First-principles data

Substitutional Sn on the Sb site (Sn_Sb) in La5Ni2Sb (lanthanum nickel antimonide) [Fmmm, #69] (1 of 4 replaced) was studied in HSE06 (remark: doubtful: it includes the strain energy of another functional's geometry), where its substitutional energy equals 0.8 eV.

Within HSE06, substitutional Pt on the Sn site (Pt_Sn) in Sr2SnO4 (strontium tin oxide) [P42/ncm, #138] (1 of 4 replaced) is found to have a substitutional energy of 3.5 eV.

Within optB86b-vdW, substitutional Au on the Al site (Au_Al) in chalcopyrite CuAlTe2 (1 of 10 replaced) (remark: doubtful: it includes the strain energy of another functional's geometry) is found to have a substitutional energy of 1.5 eV.

Sr substituting for Y in YRhAu2 [P4/mmm] (1 in 8) was studied in MACE-MPA-0 (machine-learned potential), where its substitutional energy equals 1.7 eV.

Substitutional Fe on the Zn site (Fe_Zn) (site 1 of 3) in CdZn5Se6 (cadmium zinc selenide) [C222, #21] (1 of 10 replaced) was studied in SevenNet-0+D3(BJ) (machine-learned potential), where its substitutional energy equals 1.3 eV.

Substitutional Pb on the Mo site (Pb_Mo) (site 2 of 2) in MoN (molybdenum nitride) [P63/mmc, #194] (1 of 16 replaced) was studied in PBEsol, where its substitutional energy equals 6.6 eV.

Substitutional Ca on the Sr site (Ca_Sr) in Sr-Pt-Ga-Sn compound Sr2Pt3Ga4Sn [P-4m2, #115] (1 of 8 replaced) was studied in r2SCAN+SOC (remark: doubtful: it includes the strain energy of another functional's geometry), where its substitutional energy equals 0.1 eV.

Substitutional P on the S site (P_S) in AgInGeS4 [I-4, #82] (1 of 20 replaced) was studied in HSE06, where its substitutional energy equals 1.9 eV.